Calculated properties

formula, space group, functional, result
monoclinic LaIn2BiSe4, P2/m, r²SCAN, mean interatomic distance between indium and its 6 nearest neighbouring atoms 3.269 Å
monoclinic InGaNb2O8, P2, r²SCAN, mean interatomic distance between indium and its 6 nearest neighbouring atoms 2.150 Å; mean interatomic distance between gallium and its 6 nearest neighbouring atoms 2.021 Å
monoclinic Co6Ga2Al4ZnIn, C2/m, r²SCAN, mean interatomic distance between indium and its 6 nearest neighbouring atoms 2.536 Å; mean interatomic distance between zinc and its 6 nearest neighbouring atoms 2.431 Å